DFT results

r2SCAN predicts that AlSbO2F4 (space group P21/c) has a formation enthalpy of -2.77 eV atom⁻¹.
r²SCAN0 gives tetragonal CsCaCl3 (space group I4/mcm, #140) a formation enthalpy of -2.66 eV atom⁻¹.
PBE predicts that orthorhombic NiCl3 (space group Fdd2, #43) has a formation enthalpy of -0.52 eV atom⁻¹.
r2SCAN predicts that hexagonal LaRh2In3 (space group P6/mmm, #191) has a formation enthalpy of -0.56 eV atom⁻¹.
r2SCAN gives trigonal NaLa2PS2 (space group P-3m1, #164) a formation enthalpy of -2.03 eV atom⁻¹.
r²SCAN+U gives monoclinic CoVO(PO4) (space group C2/c, #15) a formation enthalpy of -2.28 eV atom⁻¹.
r2SCAN predicts that monoclinic Ba2AsO (space group C2/m, #12) has a formation enthalpy of -1.88 eV atom⁻¹.
r2SCAN gives orthorhombic KBiTi2O6 (space group Imm2, #44) a formation enthalpy of -2.42 eV atom⁻¹.
r2SCAN gives ThWOs2 (space group R-3m) a formation enthalpy of -0.11 eV atom⁻¹.
r²SCAN+rVV10 gives RbKSnI6 (space group I-4) a formation enthalpy of -0.99 eV atom⁻¹.
PBE predicts that CsRbBr2 (space group R-3m) has a formation enthalpy of -1.79 eV atom⁻¹.
r²SCAN+rVV10 gives trigonal Cu3PdTe2I3 (space group P3m1, #156) a formation enthalpy of -0.17 eV atom⁻¹.